Calculated properties

amorphous Ga-Zn oxide (Ga:Zn = 1:2), O atom (bonded to 1 Ga and 3 Zn; 3.63 Å from the defect) at an O vacancy (charge +2; the missing O was bonded to 1 Ga and 3 Zn; nearest metals Ga at 2.1 Å, Zn at 2.4 Å, Zn at 2.4 Å, Zn at 2.6 Å and Zn at 3.3 Å)
functional: r²SCAN
remark: such values missed their lab check; a learned potential made the glass; includes a lasting rearrangement of the glass
quadrupole coupling C_Q of ¹⁷O: -2.82 MHz
field-gradient asymmetry η: 0.48